We ran r2SCAN on a Ga atom (bonded to 4 O; 2.92 Å from the defect) at an O vacancy (charge 0; the missing O was bonded to 2 In and 1 Ga; nearest metals In at 1.0 Å, In at 2.2 Å, Ga at 2.9 Å, Ga at 3.4 Å and Zn at 3.7 Å) in amorphous InGaZnO4 (cooled at 270 K/ps) (remark: such values missed their lab check; a learned potential made the glass; the structure isn't a minimum in HSE06) and found that its ⁷¹Ga quadrupolar coupling constant C_Q is 27.4 MHz and its quadrupole asymmetry parameter η is 0.52. We ran r2SCAN on a Ga atom (neighbours O at 1.83, 1.83 and 1.84 Å; H at 1.68 Å; nearest metal Ga at 2.93 Å; 1.68 Å from the defect) at an O vacancy holding one H (charge -1; as H on metal; the missing O was bonded to 1 In and 2 Ga; nearest metals Ga at 1.8 Å, Ga at 2.0 Å, Ga at 2.8 Å, In at 3.0 Å and Zn at 3.3 Å) in amorphous In-Ga-Zn oxide (In:Ga:Zn = 1:3:2) (remark: such values missed their lab check; a learned potential made the glass; metals trap two of the electrons, and in HSE06 such forms are almost never as stable as charge +1; includes a lasting rearrangement of the glass) and found that its ⁷¹Ga quadrupolar coupling constant C_Q is 14.6 MHz and its quadrupole asymmetry parameter η is 0.66. We ran r2SCAN on a Ga atom (bonded to 4 O; 2.39 Å from the defect) at interstitial H (charge -1; as a hydroxyl; nearest metals Ga at 2.4 Å, Zn at 2.6 Å, Zn at 2.8 Å, In at 2.9 Å and Ga at 3.0 Å) in In-Ga-Zn oxide (amorphous, 4:2:3 metal atomic ratio) (remark: such values missed their lab check; a learned potential made the glass; metals trap two of the electrons, and in HSE06 such forms are almost never as stable as charge +1) and found that its ⁷¹Ga quadrupolar coupling constant C_Q is 15.5 MHz and its quadrupole asymmetry parameter η is 0.46. When a Ga atom (bonded to 5 O at 1.89 to 1.94 Å) in amorphous Ga-Zn-O with Ga:Zn = 5:1 (defect-free, quenched sample 2) is calculated with r2SCAN with semicore states (remark: such values missed their lab check; a learned potential made the glass), the ⁷¹Ga quadrupolar coupling constant C_Q is 15.9 MHz. We ran HSE06 on r2SCAN geometries on a Ga atom (bonded to 4 O; to 5 O without the defect; 2.12 Å from the defect) at an O vacancy (charge 0; the missing O was bonded to 4 Ga; nearest metals Ga at 1.4 Å, Ga at 2.0 Å, Ga at 2.1 Å, Ga at 2.2 Å and Ga at 3.4 Å) in amorphous Ga<sub>2</sub>O<sub>3</sub> (a-Ga<sub>2</sub>O<sub>3</sub>) (remark: such values missed their lab check; a learned potential made the glass) and found that its ⁷¹Ga quadrupolar coupling constant C_Q is -18.5 MHz. When a Ga atom (neighbours O at 1.87, 1.89, 1.91, 1.93 and 2.00 Å; nearest metal Ga at 2.84 Å; 2.24 Å from the defect) at an O vacancy (charge +2; the missing O was bonded to 1 In and 2 Ga; nearest metals In at 2.2 Å, Ga at 2.2 Å, Ga at 2.3 Å, In at 3.4 Å and Zn at 3.4 Å) in In-Ga-Zn oxide (amorphous, 2:3:1 metal atomic ratio) is calculated with LAK on r2SCAN geometries (remark: such values missed their lab check; a learned potential made the glass), the ⁷¹Ga quadrupolar coupling constant C_Q is 17.9 MHz and the quadrupole asymmetry parameter η is 0.35. We ran LAK on r2SCAN geometries on a Ga atom (bonded to 6 O; 3.60 Å from the defect) at interstitial H (charge -1; as H on metal; nearest metals Ga at 1.7 Å, In at 2.0 Å, Ga at 3.1 Å, Ga at 3.2 Å and Ga at 3.2 Å) in amorphous In-Ga oxide (In:Ga = 1:5) (remark: such values missed their lab check; a learned potential made the glass; usually not the lowest form at this charge; includes a lasting rearrangement of the glass) and found that its ⁷¹Ga quadrupolar coupling constant C_Q is 11.3 MHz.